Simulation summary

When the reaction cyclo[C(C(C)(CH))CHCHC(CH2)CHCH]* → cyclo[C(CC)CHCHC(CH2)CHCH]* + CH* on Ru(0001) is calculated with harmonic transition-state theory on RPBE//rev-vdW-DF2, the log10 of the forward rate constant in s⁻¹ (200 °C) is 4.3, the log10 of the forward rate constant in s⁻¹ (300 °C) is 5.9, the log10 of the forward rate constant in s⁻¹ (400 °C) is 7.1 and the log10 of the backward rate constant in s⁻¹ (300 °C, per site at unit coverages) is 2.8.

We ran harmonic transition-state theory on optB88-vdW//rev-vdW-DF2 on the reaction CNC(CH3)NCHO* → CNC(CH3)NCO* + H* on Ir(111) (remark: the same calculation in rev-vdW-DF2 missed its lab check on barriers) and found that its log10 of the forward rate constant in s⁻¹ (200 °C) is 5.8, its log10 of the forward rate constant in s⁻¹ (300 °C) is 7.0, its log10 of the forward rate constant in s⁻¹ (400 °C) is 8.0 and its log10 of the backward rate constant in s⁻¹ (300 °C, per site at unit coverages) is 3.5.

When the C–C scission C2(a) → 2 C(a) on the Rh(111) slab is calculated with harmonic transition-state theory on r2SCAN+rVV10//rev-vdW-DF2 (remark: the same calculation in rev-vdW-DF2 missed its lab check on barriers; the slab's lower magnetic state isn't used), the log10 of the forward rate constant in s⁻¹ (200 °C) is 2.8, the log10 of the forward rate constant in s⁻¹ (300 °C) is 4.5, the log10 of the forward rate constant in s⁻¹ (400 °C) is 5.8 and the log10 of the backward rate constant in s⁻¹ (300 °C, per site at unit coverages) is -3.1.

When NHNH* → 2 NH* on Mo(321) is calculated with harmonic transition-state theory on RPBE//rev-vdW-DF2, the log10 of the forward rate constant in s⁻¹ (200 °C) is 11.7, the log10 of the forward rate constant in s⁻¹ (300 °C) is 11.9, the log10 of the forward rate constant in s⁻¹ (400 °C) is 12.2, the log10 of the backward rate constant in s⁻¹ (300 °C, per site at unit coverages) is -9.6 and the log10 of the reaction probability per collision from the gas (300 °C) is 0.0.